Simulation summary

Crystal, Case, Theory, Remark, Result
fluorine-functionalized amorphous HfO2 at a coverage of 6.7 F/nm², "MoOCl4 adsorbed, at a gas pressure of 10 Pa, in a 1.19 nm² simulation cell", transition-state theory on optB88-vdW//r2SCAN+rVV10, not checked against measurements; one patch of a glass that a learned potential made; the slab has a lower form, "log10 of the equilibrium fractional coverage by the intact molecule, ignoring reactions (250 °C) -0.2"
bare (110) face of tungsten, "reaction [C4H9S]* + Ta(NMe2)5 → NMe2* + [C4H9S]Ta(NMe2)4 (Ta(NMe2)5 = pentakis(dimethylamido)tantalum) at a full inhibitor layer of butanethiol (bound by BuSH → C4H9S* + ½ H2; 6.1 per nm²), less one molecule per cell,, at a gas pressure of 10 Pa, in a 1.48 nm² simulation cell", transition-state theory on r2SCAN+rVV10, "not checked against measurements; an inhibitor lifts off the surface, over an unknown barrier; from a constrained structure, not a true saddle; the final products' energy is unknown; the reference layer relaxed to a lower form; with estimated vibrations", "log10 of the net rate per site in s⁻¹, ignoring competing reactions (150 °C) -99.9; log10 of the net rate per site in s⁻¹, ignoring competing reactions (250 °C) -82.0; log10 of the net rate per site in s⁻¹, ignoring competing reactions (350 °C) -69.8"
"methylated amorphous SiO2 (a model of SiOCH), with 2.8 Si-CH3 and 1.4 OH per nm²", "Si(NCO)4 adsorbed, 1.45 nm² cell, gas at 10 Pa", transition-state theory on optB88-vdW//r2SCAN+rVV10, not checked against measurements; one patch of a glass that a learned potential made; the slab may have a lower form, "log10 of the equilibrium fractional coverage by the intact molecule, ignoring reactions (250 °C) -6.1"
clean TiN(100), "reaction [C3H4F3S]* + MoCl5 → Cl* + [C3H4F3S]MoCl4 at a full inhibitor layer of CF3C2H4SH (bound by CF3C2H4SH → C3H4SF3* + ½ H2; 5.6 per nm²), less one molecule per cell,, at a gas pressure of 10 Pa, in a 1.78 nm² simulation cell", transition-state theory on r2SCAN+rVV10, "not checked against measurements; from a constrained structure, not a true saddle; the top may be a constrained point on the way into the layer; with estimated vibrations", log10 of the reaction probability per collision (400 °C) -10.3
bare (111) face of copper, "reaction CoCp(CO)2 → Co(C5H5)(CO)* + CO* (CoCp(CO)2 = dicarbonyl(cyclopentadienyl)cobalt) at a full inhibitor layer of aniline (bound by aniline → C6H6N* + ½ H2; 5.4 per nm²), at a gas pressure of 10 Pa, in a 1.48 nm² simulation cell", transition-state theory on r2SCAN+rVV10, "not checked against measurements; a surface atom is drawn up, over an unknown barrier; from a constrained structure, not a true saddle; with estimated vibrations", log10 of the prefactor of the reaction from the adsorbed state in s⁻¹ (250 °C) 12.6; log10 of the rate constant of the reaction from the adsorbed state in s⁻¹ (250 °C) -19.7
native copper oxide modeled as Cu2O(100) with 5.6 bridging OH nm⁻², "bis(acetylacetonato)dioxomolybdenum adsorbed, cell footprint 1.43 nm²", transition-state theory on HSE06-D3(BJ)//r2SCAN+rVV10, not checked against measurements; crowded by its periodic images; its electronic state is in doubt, Arrhenius activation energy of molecular desorption (250 °C) 1.25 eV; log10 of the rate constant of molecular desorption in s⁻¹ (150 °C) 5.8; log10 of the rate constant of molecular desorption in s⁻¹ (250 °C) 8.6; log10 of the rate constant of molecular desorption in s⁻¹ (350 °C) 10.6; log10 of the rate constant of molecular desorption in s⁻¹ (450 °C) 11.9
H-passivated Si(110) with a single H bonded to every outermost Si atom, "reaction Si-H* + Ge2H6 → Si-GeH2(GeH3)* + H2, at a gas pressure of 10 Pa, in a 1.25 nm² simulation cell", transition-state theory on rev-vdW-DF2//r2SCAN+rVV10, this method missed its lab check on sticking probabilities; a lower path may exist; with estimated vibrations, "log10 of the net rate per site in s⁻¹, ignoring competing reactions (150 °C) -24.8; log10 of the net rate per site in s⁻¹, ignoring competing reactions (250 °C) -19.8; log10 of the net rate per site in s⁻¹, ignoring competing reactions (350 °C) -16.4; log10 of the net rate per site in s⁻¹, ignoring competing reactions (450 °C) -13.9"
"Si0.5Ge0.5(100), with OH on each dimer's Si and H on its Ge, on alternate sides of the row", "reaction Ge-H* + MoOCl4 → Ge-(MoOCl4·H)*, 1.22 nm² cell", r2SCAN+rVV10, this method missed its lab check on barriers; an electron probably moves on adsorption; one random arrangement of the alloy, activation barrier (from the adsorbed state) 1.31 eV
bare Ru(0001), "triethylaluminium adsorbed on a full inhibitor layer of butanethiol (bound by BuSH → C4H9S* + ½ H2; 5.7 per nm²), less one molecule per cell,, 1.57 nm² cell", optB88-vdW//r2SCAN+rVV10, not checked against measurements, molecular adsorption energy (negative if bound) -0.68 eV
bare W-terminated (0001) WC, "reaction C4H12NSi* → CH3* + C3H9NSi* at a full inhibitor layer of (dimethylamino)trimethylsilane (bound by SiMe3(NMe2) → SiC4H12N* + CH3*; 1.1 per nm²), cell footprint 0.88 nm²", transition-state theory on optB88-vdW//r2SCAN+rVV10, r2SCAN+rVV10 missed its lab check on layers' densities and losses; the products may lie far above their lowest places; with estimated vibrations, log10 of the reverse rate constant in s⁻¹ (250 °C) 4.1
amorphous Al2O3 with 7.2 OH/nm², "reaction [C6H5N]H* + MoO2(acac)2 → [C6H5N]MoO2(acac)* + Hacac (MoO2(acac)2 = bis(acetylacetonato)dioxomolybdenum) at a full inhibitor layer of aniline (bound by aniline + OH* → C6H6N* + H2O; 4.5 per nm²), less one molecule per cell,, cell footprint 1.11 nm²", HSE06-D3(BJ)//r2SCAN+rVV10, not checked against measurements; one patch of a glass that a learned potential made; the slab has a lower form, transition-state energy (relative to the separated reactants) 0.89 eV; reaction energy (from the separated reactants to the adsorbed products) -0.67 eV; reaction energy (from the separated reactants to the separated products) -0.14 eV
amorphous WO3 with 4.1 × 10¹⁴ OH/cm² (model of W native oxide), "reaction [C4H9O3P]H* + MoO2Cl2 → [C4H9O3P]MoO2Cl* + HCl at a full inhibitor layer of butylphosphonic acid (bound by BuPO3H2 + OH* → PC4H10O3* + H2O; 1.4 per nm²), less one molecule per cell,, at a gas pressure of 10 Pa, in a 1.46 nm² simulation cell", transition-state theory on r2SCAN+rVV10, "not checked against measurements; a lower path may exist; from a constrained structure, not a true saddle; one patch of a glass that a learned potential made; the products lie above the transition state; with estimated vibrations", Arrhenius activation energy of the reaction from the adsorbed state (400 °C) 0.58 eV; log10 of the prefactor of the reaction from the adsorbed state in s⁻¹ (400 °C) 13.2; log10 of the rate constant of the reaction from the adsorbed state in s⁻¹ (400 °C) 8.9; log10 of the reaction probability per collision (400 °C) -3.9
a-Si3N4 with 4.3 NH2/nm² and 4.3 NH/nm², "reaction N-H* + Ru(EtCp)2 → N-Ru(EtCp)* + EtCpH (Ru(EtCp)2 = bis(ethylcyclopentadienyl)ruthenium) at a full inhibitor layer of (3-aminopropyl)triethoxysilane (bound by APTES → SiC9H22NO3* + H*; 1.7 per nm²), at a gas pressure of 10 Pa, in a 1.16 nm² simulation cell", transition-state theory on ωB97M-V//r2SCAN+rVV10, not checked against measurements; an unconfirmed saddle; its edge-sharing tetrahedra may be unusually reactive; one patch of a glass that a learned potential made; the reference layer relaxed to a lower form; the slab has a lower form; with estimated vibrations, Arrhenius activation energy of the reaction from the adsorbed state (250 °C) 3.25 eV; log10 of the rate constant of the reaction from the adsorbed state in s⁻¹ (250 °C) -18.4; log10 of the reverse rate constant in s⁻¹ (250 °C) 8.8; log10 of the reaction probability per collision (250 °C) -27.1
"Mo(110), with half a layer of O in threefold hollows (2×1)", "reaction Hf(NMe2)4 → HfC6H18N3* + C2H6N* (Hf(NMe2)4 = tetrakis(dimethylamido)hafnium) at a full inhibitor layer of butanethiol (bound by BuSH → C4H9S* + ½ H2; 5.0 per nm²), 1.82 nm² cell, gas at 10 Pa", transition-state theory on optB88-vdW//r2SCAN+rVV10, "not checked against measurements; from a constrained structure, not a true saddle; the inhibitors move aside, over an unknown barrier; with estimated vibrations", log10 of the rate constant of the reaction from the adsorbed state in s⁻¹ (250 °C) -52.7
bare (111) face of rhodium, "reaction [C6H6N]* + Ru(tmm)(CO)3 → [C6H6N]Ru(tmm)(CO)2* + CO (Ru(tmm)(CO)3 = tricarbonyl(trimethylenemethane)ruthenium) at a full inhibitor layer of aniline (bound by aniline → C6H6N* + ½ H2; 3.0 per nm²), less one molecule per cell,, cell footprint 0.99 nm²", optB88-vdW//r2SCAN+rVV10, not checked against measurements; its electronic state is in doubt; r2SCAN+rVV10's magnetism here may be an artefact, reaction energy (from the separated reactants to the adsorbed products) -1.52 eV; reaction energy (from the separated reactants to the separated products) 0.12 eV
a-MoO3 with 4.1 OH/nm² (Mo native oxide model), "reaction [C4H10O3P]* + Ru(tmm)(CO)3 → [C4H10O3P]Ru(tmm)(CO)2* + CO (Ru(tmm)(CO)3 = tricarbonyl(trimethylenemethane)ruthenium) at a full inhibitor layer of butylphosphonic acid (bound by BuPO3H2 + OH* → PC4H10O3* + H2O; 3.4 per nm²), at a gas pressure of 10 Pa, in a 1.46 nm² simulation cell", transition-state theory on rev-vdW-DF2//r2SCAN+rVV10, not checked against measurements; an unconfirmed saddle; one patch of a glass that a learned potential made; with estimated vibrations, "log10 of the net rate per site in s⁻¹, ignoring competing reactions (150 °C) -17.3; log10 of the net rate per site in s⁻¹, ignoring competing reactions (250 °C) -13.9; log10 of the net rate per site in s⁻¹, ignoring competing reactions (350 °C) -11.6"
amorphous TiO2 with 4.1 OH/nm², "reaction [C5H7O2]* + TiCl4 → Cl* + [C5H7O2]TiCl3* at a full inhibitor layer of acetylacetone (enol) (bound by Hacac + OH* → C5H7O2* + H2O; 2.0 per nm²), less one molecule per cell,, cell footprint 1.46 nm²", ωB97M-V//r2SCAN+rVV10, not checked against measurements; one patch of a glass that a learned potential made, reaction energy (from the separated reactants to the adsorbed products) -0.51 eV